Simulation summary

r2SCAN meta-GGA predicts that interstitial H in amorphous In-Ga-Zn oxide (In:Ga:Zn = 4:1:1) (remark: a learned potential made the glass; the activation energy is too high, to judge by measurements) has a σ(E_m) for long-range migration from the deepest site, over samples, q = +1 of 0.15 eV.

DD-PBE0 gives H_i in a melt-quenched a-InGaZnO4 model, dT/dt = -270 K/ps during the quench (remark: a learned potential made the glass; the activation energy is too high, to judge by measurements) a σ(E_m) for long-range migration from the deepest site, over samples, q = +1 of 0.14 eV.